Computed values

At the r2SCAN level, cleavage through a sheet of Bi on Cu sites in the (111) plane of Cu [Fm-3m] (2.01 Bi per nm² or 1 per 9 primitive cells of the plane, neutral cell, cut between atomic planes 2.06 Å apart) (remark: not checked against measurements) shows a rigid ΔW_sep per Bi atom (doped minus pure crystal) of -1.84 eV, a critical cleavage stress σc for rigid separation of 18.2 GPa and a relative change in cohesive strength (peak traction) vs. the pure crystal of -18.2 %.